DFT results

[PBEsol] In7SnPb [P312]: electronic density of states near the Fermi level (within about 0.4 eV) = 0.449 states/eV per atom, maximum zone-centre vibrational frequency of the computational cell = 105.1 cm^-1, mixing energy relative to In₇Sn₂ and In₇Pb₂ in the P3̄1m structure = 1.154 meV atom⁻¹
[PBEsol] RbBe₂F₅ [C2, #5], +4.5% shear strain between [010] and [100]: E(ε) − E(0) = 1.733 meV atom⁻¹, shear stress = 0.857 GPa
[LDA] KPS₂ [P3̄m1, #164]: hole eff. mass (directional harmonic avg.) = 0.702 m0, Voigt–Reuss–Hill shear modulus = 36.34 GPa, Young's modulus E in the Hill approximation = 90.12 GPa, c11 = 109.3 GPa, c12 = 29.79 GPa
[PBEsol] SnSi₆C₇ [I4̄m2, #119]: E_form = -0.07 eV atom⁻¹
[r2SCAN+D3(BJ)-ATM] Hf₂SnTiO₈ [Cmm2, #35] (remark: without LO-TO splitting): highest Γ-point phonon frequency = 801 cm^-1
[r²SCAN] wurtzite ZnSe [P63mc], +3% uniaxial strain along [1-100], other dimensions held: E(ε) − E(0) = 6.409 meV atom⁻¹, tension-positive uniaxial stress = 3.034 GPa
[r²SCAN] ScInAl₂N₄ [C2/m, #12], +0.8% biaxial strain in the (100) plane: length of lattice vector a = 10.19 Å, b-axis length = 3.088 Å, unit-cell edge length c = 5.302 Å, calculated density = 5.452 g cm⁻³, mean nearest-neighbor separation = 2.120 Å, shortest In–neighbor distance in the first coordination shell = 2.265 Å
[PBEsol] Al5AsSb4 [Imm2]: E_form = -0.16 eV atom⁻¹